Ru in P63/mmc, free-standing 0.94 nm diameter [2-1-10] nanowire, 14 atoms per repeat, 300 K, current along the wire
functional: r2SCAN
remark: not checked against measurements; magnetic here, unlike the bulk, perhaps spuriously; functionals differ widely on its moments; its moments gain little, and may vanish with more k-points
ballistic electrical conductance for a chemical potential shift of -0.2 eV: 13.7 G₀
ballistic electrical conductance for a chemical potential shift of -0.1 eV: 14.2 G₀
ballistic electrical conductance for a chemical potential shift of +0.1 eV: 14.8 G₀
ballistic electrical conductance for a chemical potential shift of +0.2 eV: 14.9 G₀